| Crystal | Case | Method | Remark | Shortest Sn-Sn distance in the cluster [Å] | Closest contact with a surface N atom [Å] | net atomic charge summed over the cluster, Bader method [e] | Σm_Hirshfeld over the cluster atoms (spin only) [μB] | Adhesion energy relative to the free cluster frozen in its supported geometry (positive = bound) [eV] |
|---|---|---|---|---|---|---|---|---|
| a 4-atom Sn cluster on bare β-Si3N4(0001) | lowest heaped or upright form | r²SCAN+rVV10 | the surface is metastable, as it has a lower form | 2.92 | 2.14 | 1.86 | 0.0 | 8.98 |